Simulation summary

The reaction SiHCl* → Si* + HCl(g) (elimination from an adsorbed fragment; the group's Cl leaves with one of its own H atoms) bridging neighbouring atoms of two dimers in one row (Si and Si) on otherwise hydrogen-covered silicon (001)-(2×1) surface (2.36 nm² cell) was studied in transition-state theory on r²SCAN+rVV10 (remark: not checked against measurements; the reference surface relaxed to a lower form), where its log10 of k in 1/s for the activated step at a temperature of 400 °C equals -4.1, its log10 of k in 1/s for the activated step at a temperature of 600 °C equals 0.0, its log10 of k in 1/s for the activated step at a temperature of 800 °C equals 2.6 and its log10 of k in 1/s for the activated step at a temperature of 1000 °C equals 4.4.